{"compound": "tetragonal intermetallic Pd₄In₃Al", "space_group": "No. 123", "system": "(110) face, 4.4 Å film", "method": "r2SCAN", "remark": "doubtful", "density of electronic states g(E) within roughly 0.2 eV on either side of the Fermi level [states/eV per atom]": 0.429}